Calculated properties

Q: What does r²SCAN+rVV10 give for the reaction O-H* + HfCp2Cl2 → O-Hf(C5H5)2Cl* + HCl (HfCp2Cl2 = dichlorobis(cyclopentadienyl)hafnium) at a full inhibitor layer of bis(dimethylamino)dimethylsilane (bound by SiMe2(NMe2)2 + H* → SiC4H12N* + C2H7N; 2.1 per nm²) on amorphous SiO2 with 4.1 OH per nm² (1.45 nm² cell) (remark: an unconfirmed saddle; one patch of a glass that a learned potential made; the slab has a lower form)?
A: The Bader charge of the reacting O atom at the transition state is -1.50 e, the Bader charge of the reacting H atom at the transition state is 0.48 e, the Bader charge of the reacting Hf atom at the transition state is 2.30 e and the Bader charge of the reacting Cl atom at the transition state is -0.56 e.